Simulation summary

The (100) surface of tetragonal HfTaN (P4/nmm) (terminated by a half-occupied layer of HfTaN, with HfTaN beneath) was studied in r2SCAN, where its mean in-plane tensile surface stress equals 2.9 N/m.

Within r2SCAN, the (100) surface of CsCl-type CaPd (Pd-terminated, with Ca beneath) is found to have a vacuum work function of 4.4 eV.

The (02-1) surface of triclinic CuZn$_{3}$InS$_{5}$ (P1) (CuZn$_{3}$InS$_{5}$-terminated, with S beneath, from the bulk band edges) was studied in r2SCAN, where its conduction band minimum below the vacuum level equals 4.1 eV.

Within r2SCAN, the (101) surface of tetragonal Ti$_{8}$ON$_{4}$ (P-4m2) (terminated by a half-occupied layer of Ti, with Ti$_{2}$ON beneath and, on the other side, terminated by a half-occupied layer of Ti, with Ti$_{2}$N beneath) is found to have an avg. surface energy γ$_{s}$ of 2.30 J/m2 and a mean tensile surface stress τ (in-plane average) of 1.9 N/m.

Within HSE06, the (11-20) surface of rhombohedral Ba$_{3}$MgPtO$_{6}$ (R-3c) (terminated by 2 Ba, with 2 O beneath, from the bulk band edges) is found to have a conduction band minimum below the vacuum level of -0.8 eV.

The (110) surface of orthorhombic Mg$_{2}$RhZn (Cmcm) (terminated by 2 Zn, with Mg beneath) was studied in r2SCAN, where its vacuum work function equals 4.1 eV.

monoclinic barium diselenite (P2$_{1}$/c) was studied in r2SCAN, where its E$_{f}$ equals -1.6 eV atom⁻¹.

Within r2SCAN with HSE06 band edges, N substituting for O (N$_\text{O}$) in orthorhombic Cd$_{2}$BeO$_{3}$ (Cmc2$_{1}$) (8b site (0.14, 0.19, 0.55), under growth conditions most favorable to the defect) is found to have a defect formation energy E^f for a mid-gap Fermi level of 3.31 eV.